Calculated properties

## Ca2Rh5AgB2 (space group P4/mbm, #127)
DFT (r2SCAN) results
mean Bader basin volume (Ca): 11.5 Å³
mean Bader basin volume (Rh): 17.8 Å³
mean Bader basin volume (Ag): 17.3 Å³
mean Bader basin volume (B): 7.4 Å³

## Sr2Ni4Ga3Sn (space group P-4m2, #115)
DFT (r2SCAN) results
mean Bader basin volume (Sr): 17.8 Å³
mean Bader basin volume (Ni): 17.5 Å³
mean Bader basin volume (Ga): 18.4 Å³
mean Bader basin volume (Sn): 22.9 Å³

## Tl4ICl3 (space group Cmmm)
r²SCAN+rVV10 results
mean Bader basin volume (Tl): 32.6 Å³
mean Bader basin volume (I): 47.3 Å³
mean Bader basin volume (Cl): 33.1 Å³

## C9H18N2O3S (space group P-1, #2)
r²SCAN+rVV10 results
mean Bader basin volume (C): 9.6 Å³
mean Bader basin volume (H): 6.2 Å³
mean Bader basin volume (O): 17.3 Å³
mean Bader basin volume (N): 11.1 Å³
mean Bader basin volume (S): 5.1 Å³

## UCo4Sn (space group F-43m)
DFT (r2SCAN) results
mean Bader basin volume (U): 18.9 Å³
mean Bader basin volume (Co): 12.6 Å³
mean Bader basin volume (Sn): 18.5 Å³

## Sr4GaSn3 (space group Pmm2, #25)
DFT (r2SCAN) results
mean Bader basin volume (Sr): 22.8 Å³
mean Bader basin volume (Ga): 40.7 Å³
mean Bader basin volume (Sn): 46.8 Å³

## Sr3Pd20P6 (space group Fm-3m, #225)
DFT (r2SCAN) results
mean Bader basin volume (Sr): 15.8 Å³
mean Bader basin volume (Pd): 17.1 Å³
mean Bader basin volume (P): 12.8 Å³

## AgClF2 (space group P-1, #2)
r²SCAN+rVV10 results
mean Bader basin volume (Ag): 16.8 Å³
mean Bader basin volume (Cl): 27.3 Å³
mean Bader basin volume (F): 13.9 Å³

## Sr2Ag3ZnSn4 (space group P-4m2, #115)
DFT (r2SCAN) results
mean Bader basin volume (Sr): 20.8 Å³
mean Bader basin volume (Ag): 24.9 Å³
mean Bader basin volume (Zn): 19.3 Å³
mean Bader basin volume (Sn): 29.0 Å³

## La2Pd9Sb3 (space group Cmcm, #63)
DFT (r2SCAN) results
mean Bader basin volume (La): 20.7 Å³
mean Bader basin volume (Pd): 18.4 Å³
mean Bader basin volume (Sb): 19.7 Å³

## CaNi4Ga2 (space group P42/mnm, #136)
DFT (r2SCAN) results
mean Bader basin volume (Ca): 12.5 Å³
mean Bader basin volume (Ni): 13.8 Å³
mean Bader basin volume (Ga): 15.3 Å³

## Ni3CuAl4 (space group P4/mmm, #123)
DFT (r2SCAN) results
mean Bader basin volume (Ni): 18.0 Å³
mean Bader basin volume (Cu): 17.3 Å³
mean Bader basin volume (Al): 6.2 Å³

## SrCaPtAg (space group Amm2, #38)
DFT (r2SCAN) results
mean Bader basin volume (Sr): 20.3 Å³
mean Bader basin volume (Ca): 15.5 Å³
mean Bader basin volume (Pt): 37.5 Å³
mean Bader basin volume (Ag): 32.6 Å³

## Cs5SbS4F2 (space group Amm2, #38)
r²SCAN+rVV10 results
mean Bader basin volume (Cs): 38.8 Å³
mean Bader basin volume (Sb): 19.5 Å³
mean Bader basin volume (S): 39.7 Å³
mean Bader basin volume (F): 18.9 Å³

## Sr6Mn3FeO14 (space group Amm2)
r²SCAN+U results
mean Bader basin volume (Sr): 15.5 Å³
mean Bader basin volume (Mn): 6.6 Å³
mean Bader basin volume (Fe): 6.6 Å³
mean Bader basin volume (O): 12.4 Å³

## C18H12N6NiS4 (space group P-1, #2)
r²SCAN+rVV10 results
mean Bader basin volume (Ni): 14.1 Å³
mean Bader basin volume (C): 10.5 Å³
mean Bader basin volume (N): 19.2 Å³
mean Bader basin volume (H): 5.2 Å³
mean Bader basin volume (S): 26.7 Å³

## BaIn6Br8 (space group P-3)
r²SCAN+rVV10 results
mean Bader basin volume (Ba): 29.3 Å³
mean Bader basin volume (In): 28.4 Å³
mean Bader basin volume (Br): 36.6 Å³

## Sc6Ge2SiSe3 (space group C2/m)
DFT (r2SCAN) results
mean Bader basin volume (Sc): 11.5 Å³
mean Bader basin volume (Ge): 30.4 Å³
mean Bader basin volume (Si): 30.3 Å³
mean Bader basin volume (Se): 30.0 Å³

## CaGaSbO5 (space group C2/c, #15)
DFT (r2SCAN) results
mean Bader basin volume (Ca): 12.4 Å³
mean Bader basin volume (Ga): 8.8 Å³
mean Bader basin volume (Sb): 8.7 Å³
mean Bader basin volume (O): 14.4 Å³

## Ni2TaGa (space group P63/mmc, #194)
DFT (r2SCAN) results
mean Bader basin volume (Ni): 13.0 Å³
mean Bader basin volume (Ta): 14.0 Å³
mean Bader basin volume (Ga): 13.0 Å³

## Ba2Pt3CuGe4 (space group P-4m2, #115)
DFT (r2SCAN) results
mean Bader basin volume (Ba): 23.6 Å³
mean Bader basin volume (Pt): 24.3 Å³
mean Bader basin volume (Cu): 15.8 Å³
mean Bader basin volume (Ge): 17.7 Å³

## MgPd2Sn2 (space group Pmmn, #59)
DFT (r2SCAN) results
mean Bader basin volume (Mg): 6.1 Å³
mean Bader basin volume (Pd): 22.8 Å³
mean Bader basin volume (Sn): 23.4 Å³

## BaLa3Mn4O10 (space group Cc)
r²SCAN+U results
mean Bader basin volume (Ba): 22.4 Å³
mean Bader basin volume (La): 18.8 Å³
mean Bader basin volume (Mn): 10.7 Å³
mean Bader basin volume (O): 14.0 Å³

## Ca2IrO4 (space group I41/acd, #142)
DFT (r2SCAN) results
mean Bader basin volume (Ca): 12.0 Å³
mean Bader basin volume (Ir): 11.7 Å³
mean Bader basin volume (O): 13.1 Å³